Calculations on an O atom (bonded to 2 In and 2 Zn; 3.62 Å from the defect) at interstitial H (charge -1; as a hydroxyl; nearest metals Zn at 2.4 Å, Zn at 2.6 Å, In at 2.8 Å, Zn at 3.2 Å and In at 3.3 Å) in amorphous InGaZnO4 of low density (5.53 g/cm³) with r²SCAN (remark: not checked against measurements; a learned potential made the glass; metals trap two of the electrons, and in HSE06 such forms are almost never as stable as charge +1; without the cell's charged background, about 0.2 eV higher per unit of positive charge; with the core hole its sign may differ) yield an initial-state contribution to the O 1s binding energy shift from the average over O atoms in the defect-free film of 0.23 eV and an initial-state O 1s core-level shift (CLS) from the same atom's binding energy in the pristine structure of 0.01 eV.